Compound; Symmetry; System; Theory; Remark; Result
InFeB2O6; R-3, no. 148; aluminum replacing indium (AlIn), 1-in-4 replacement; vdW-DF; not the ground state; "net spin moment of the cell 20 μB; largest spin moment on one atom 4.101 μB"
lead cadmium sulfide (PbCd3S4); Pm, no. 6; neutral lead vacancy (VPb), 32-atom cell, μ_i = μ_i(pure element); MS-PBEl; doubtful: it includes the strain energy of another functional's geometry; formation energy 1.41 eV
Cd3SnS4; P4/mmm; Sb substituting for S (next to 5 Cd and 1 Sn), 1 in 16; r2SCAN+SOC; -; density of states within about 0.4 eV of the Fermi level 0.123 states/eV per atom
In2GaP2Sb; Cm, no. 8; (010) surface plane, 8.4 Å slab; HSE12s; -; ionization potential 5.38 eV
Sc2BiSbTe6; Cm, no. 8; -; HSE06+D3; -; theoretical band gap 0.99 eV
strontium platinum silicide (Sr2Pt4Si3); C2, no. 5; neutral antisite strontium on the platinum sublattice (SrPt) (4-fold site), 36-atom cell, μ_i = μ_i(pure element); DFT-r2SCAN; doubtful: the cells may differ in a second way, such as a distortion that only some of them made, so their differences needn't come from the stated change; formation energy 2.36 eV
zinc indium selenide (Zn3In2Se6); R3, no. 146; zirconium replacing indium (ZrIn) (site 2 of 2), 1-in-6 replacement; DFT (LDA); doubtful: it includes the strain energy of another functional's geometry; substitution energy -0.53 eV
palladium zinc oxide (Pd3Zn2O8); C2/m, no. 12; -; DFT-HSE06; -; shortest distance between two atoms 1.950 Å
TiIr2 intermetallic; Fd-3m, no. 227; -; r2SCAN-L; doubtful: it includes the strain energy of another functional's geometry; formation energy -0.37 eV/atom
Fe5Pt4Pd intermetallic; P2/m, no. 10; -; DFT-PBEsol; -; bulk modulus 227 GPa
Ni3Zn3Ga; R-3m; -; r2SCAN+SOC; -; density of states within about 0.4 eV of the Fermi level 0.429 states/eV per atom
Zr2Sn2S5Se3; P3m1, no. 156; phosphorus replacing sulfur (PS) (site 4 of 5), 1-in-20 replacement; MACE-MPA-0+D3(BJ) (machine-learned potential); -; substitution energy 2.32 eV